With PBEsol, we obtain for MgHgZnS<sub>3</sub> in Imm2 a volume of 22.3 Å³/atom. Calculations on CsEuTe<sub>2</sub> in P6<sub>3</sub>/mmc (-1.2% strain applied along the [0001] axis) with PET-OMat-S (machine-learned potential) yield a volume of 43.0 Å³/atom. Calculations on Ca<sub>2</sub>ZrO<sub>4</sub> in I4/mmm with r2SCAN yield a volume of 14.4 Å³/atom. With MACE-MPA-0 (machine-learned potential), we obtain for Cd<sub>4</sub>SnO<sub>5</sub> in I4 a volume of 14.3 Å³/atom.